First-principles data

According to HSE06, Rb2PdP2 (Cmcm) has an a of 6.641 angstrom, a b-axis lattice constant of 14.52 angstrom and a length of lattice vector c of 6.092 angstrom.
According to r²SCAN, Zn substituting for Fe in CaFeNiSi2 (I-4m2) (1 in 5) has an a of 3.926 angstrom, a length of lattice vector c of 9.869 angstrom, an average bond length at the dopant site (4 nearest neighbors) of 2.416 angstrom and a change in average atomic volume of 1.606 %.
According to r²SCAN, tungsten disilicide (No. 63) has an a of 3.211 angstrom, a b-axis lattice constant of 12.28 angstrom, a length of lattice vector c of 4.158 angstrom, a D_calc of 9.726 g/cc, a nearest-neighbor distance averaged over all atoms of 2.585 angstrom and a Si–neighbour distance averaged over the 10 closest atoms of 2.633 angstrom. Experiment gives WSi2 (I4/mmm) a density of 9.8 g/cm³.
At the r²SCAN level, NbVW2 (No. 216) shows an a of 6.308 angstrom.
At the r²SCAN level, Pb substituting for Mg in SrMg2Rh2 (I4/mmm) (1 in 10) shows an a of 4.349 angstrom, a length of lattice vector c of 11.22 angstrom, an average bond length at the dopant site (4 nearest neighbors) of 2.694 angstrom and a change in average atomic volume of 1.153 %.
At the r2SCAN+D3(BJ) level, Ga_{As} (site 3 of 4) in AsS2 (No. 4) (1 in 8) shows an a of 7.150 angstrom, a b-axis lattice constant of 10.16 angstrom, a length of lattice vector c of 7.752 angstrom, an average bond length at the dopant site (3 nearest neighbors) of 2.294 angstrom and a change in average atomic volume of 0.360 %.
At the PBEsol level, Cu substituting for Fe in Co2FeAl (Fm-3m) (25% Cu) shows an a of 5.616 angstrom, an average bond length at the dopant site (8 nearest neighbors) of 2.455 angstrom and a change in average atomic volume of -0.547 %.
According to r²SCAN, Ti4W4C5 (No. 160) has an a of 6.027 angstrom and a length of lattice vector c of 14.75 angstrom.
At the r²SCAN level, Lu substituting for Sc (15-fold site) in Sc5Si3 (P63/mcm) (1 in 30) shows an a of 7.897 angstrom, a length of lattice vector c of 5.840 angstrom, an average bond length at the dopant site (15 nearest neighbors) of 3.270 angstrom and a change in average atomic volume of 0.409 %.
According to r2SCAN+D3(BJ), Cl_{Se} (site 3 of 3) in Bi4Sb2Se3Te6 (No. 156) (1 in 9) has an a of 4.291 angstrom, a length of lattice vector c of 30.47 angstrom, an average bond length at the dopant site (6 nearest neighbors) of 3.166 angstrom and a change in average atomic volume of 0.459 %.
According to r²SCAN, Ir_{Sr} in rock-salt strontium oxide (No. 225) (1 in 27) has an a of 5.129 angstrom, an average bond length at the dopant site (6 nearest neighbors) of 2.468 angstrom and a change in average atomic volume of -1.800 %.
According to r²SCAN, Zn substituting for Mg (4-fold site) in Mg2ScCu (P4mm) (5% Zn) has an a of 3.146 angstrom, a length of lattice vector c of 7.808 angstrom, an average bond length at the dopant site (4 nearest neighbors) of 2.614 angstrom and a change in average atomic volume of -1.209 %.
At the r²SCAN level, Co_{Ge} (site 1 of 2) in Pt2Ge (No. 157) (1 in 9) shows an a of 6.765 angstrom, a length of lattice vector c of 3.508 angstrom, an average bond length at the dopant site (9 nearest neighbors) of 2.604 angstrom and a change in average atomic volume of -0.327 %.
At the HSE06 level, α-manganese dioxide (remark: not the ground state) shows an a of 9.690 angstrom, a length of lattice vector c of 2.846 angstrom, a D_calc of 4.322 g/cc, a nearest-neighbor distance averaged over all atoms of 1.877 angstrom and a smallest interatomic separation of 1.871 angstrom. In experiments on it, a = 9.82, c = 2.85 Å (α, X-ray diffraction) and the density is 4.21 g/cm³ (α).
According to r²SCAN, W substituting for Nb in NbMo7 (P4/mmm) (1 in 4) has an a of 4.473 angstrom, a length of lattice vector c of 6.329 angstrom, an average bond length at the dopant site (8 nearest neighbors) of 2.731 angstrom and a change in average atomic volume of -0.292 %.
According to r²SCAN, MgPtPdAu (Pmmm) has an a of 3.920 angstrom, a b-axis lattice constant of 4.007 angstrom and a length of lattice vector c of 4.019 angstrom.